First-principles data

formula	system	functional	remark	XPS chemical shift of Nb 3d5/2 vs. Nb bonded to 5 Cl in NbCl5(g) (adsorbate-free surface work function added) [eV]	initial-state Nb 3d5/2 binding energy shift (vs. Nb bound to 5 Cl in gaseous NbCl5, work function of the adsorbate-free surface added) [eV]	final-state (FS) term of the Nb 3d5/2 CLS (ref. Nb bound to 5 Cl in NbCl5 gas, adsorbate-free surface WF added) [eV]
clean (110) surface of tungsten	Nb atom (in Cl2Nb; bonded to 2 Cl, and to 4 W of the surface) of reacted NbCl5 (split into Cl2Nb (on W) and 3 × Cl (on W)), coverage 0.88 per nm²	r²SCAN ΔSCF on r²SCAN+rVV10 geometries	not checked against measurements; other products may be lower; less sure for a transition metal in a compound	-6.43	-3.13	-3.30